Computed values

1. rhombohedral LaAlO₃ (R-3c, no. 167), Si interstitial migration, path: the lowest for long-range travel, charge +4: r2SCAN meta-GGA (remark: rough, as the host's stress is far from linear; depends on the cell's size; a rival form or path lies close; it may have changed its form; not checked against measurements) activation energy for migration in the most favorable orientation, uniaxially stressed along [100] to +1% strain 1.174 eV